First-principles data

crystal  symmetry  functional  shear elastic modulus [GPa]  Young modulus [GPa]
Ti$_{2}$V  I4/mmm  r2SCAN meta-GGA  42  113
CaGa2Sb2O7  R32  r2SCAN meta-GGA  22  59
Mn$_{7}$PdN$_{2}$  P4/mmm  r2SCAN meta-GGA  83  206
Sc2Au3Ga5  Cmc21  r2SCAN meta-GGA  42  111